Compound & Space group & Method & Result \\
\hline
Fe$_{5}$Ga$_{2}$Sb$_{2}$ & P4$_{2}$/m & r²SCAN & volume 15.9 Å³ per atom \\
Y$_{9}$Mg$_{17}$ & Cmmm & r²SCAN & calculated band gap 0.00 eV \\